Computed values

Formula	Space group	Theory	Result
monoclinic Ac1 Np2 O7 Rb2	P21, no. 4	r²SCAN+U	energy above hull 11 meV/atom; density 7.45 g/cm³
monoclinic Br9 Cu1 Tl3	Cc, no. 9	r²SCAN+U+rVV10	mean Bader basin volume (Tl) 25.9 Å³; mean Bader basin volume (Cu) 13.4 Å³; mean Bader basin volume (Br) 36.8 Å³